DFT results

With r2SCAN meta-GGA, we obtain for rhombohedral LiSiBO4 in R3, #146 a static dielectric constant of 6.
With r2SCAN meta-GGA, we obtain for orthorhombic K4ZnBeO4 in I222, #23 a static dielectric constant of 10.
Calculations on cubic CdSc2O4 in Fd-3m, #227 with r2SCAN meta-GGA yield a static dielectric constant of 15.
With r2SCAN meta-GGA, we obtain for GaAlO3 in Pna21 a static dielectric constant of 12.